{"compound": "low-density amorphous structure of InGaZnO4 at 5.24 grams per cubic centimetre", "system": "In atom (bonded to 6 O and 1 H; to 5 O without the defect; 2.39 Å from the defect) at an O vacancy holding one H (charge -1; as H on metal; the missing O was bonded to 2 In and 1 Zn; nearest metals In at 1.6 Å, In at 1.8 Å, Zn at 2.2 Å, Zn at 2.6 Å and In at 3.4 Å)", "method": "LAK on r2SCAN geometries", "remark": "such values missed their lab check, which had only other elements; a learned potential made the glass; metals trap two of the electrons, and in HSE06 such forms are almost never as stable as charge +1", "¹¹⁵In NMR quadrupolar coupling parameter C_Q [MHz]": -229}